DFT results

When Pd2SnS3 [P-3m1] is calculated with r²SCAN, the magnetisation μ0M is 0.059 T and the spin polarization at EF is -13 %.

When RhAuSb4 [P21/c] is calculated with r²SCAN, the average Bader charge of Rh is -0.59 e, the average Bader charge of Au is -0.71 e and the average Bader charge of Sb is 0.33 e.

We ran r²SCAN on Ti [P63/mmc] and found that its Bader volume averaged over Ti sites is 17.3 Å^3.

We ran r²SCAN on Zr10CrSb5 [I422] and found that its Vzz at the Cr nucleus is 3.99 ×10²¹ V/m², its EFG asymmetry parameter η at the Cr site is 0.00, its Cr quadrupolar coupling constant CQ (absolute value) is 14.5 MHz and its Cr NQR frequency ν_NQR (highest line) is 7.23 MHz.